{"compound": "pristine TiN(100)", "system": "reaction C2H5S2* → C2H4S + S* + H* at a full inhibitor layer of 1,2-ethanedithiol (bound by ethanedithiol → C2H5S2* + ½ H2; 3.4 per nm²), 1.78 nm² cell", "method": "optB88-vdW//r²SCAN+rVV10", "remark": "r2SCAN+rVV10 missed its lab check on layers' densities and losses", "reaction barrier [eV]": 2.28, "reaction energy ΔE, products in the adsorbed state [eV]": 1.56, "ΔE_rxn (separated products) [eV]": 2.60, "gaseous product desorption energy [eV]": 1.04}
{"compound": "amorphous SiO2 with 4.1 F per nm²", "system": "reaction Ru(PhEt)(Et-chd) → Ru(PhEt)* + Et-chd (Ru(PhEt)(Et-chd) = (1-ethyl-1,4-cyclohexadiene)(ethylbenzene)ruthenium), 1.45 nm² cell", "method": "HSE06-D3(BJ)//r²SCAN+rVV10", "remark": "r2SCAN+rVV10 missed its lab check on barriers; a higher saddle may lie on the way; a lower path may exist; a structure isn't fully relaxed; an unconfirmed saddle; crowded by its periodic images; one patch of a glass that a learned potential made; the slab has a lower form", "reaction barrier from the adsorbed state [eV]": 2.01}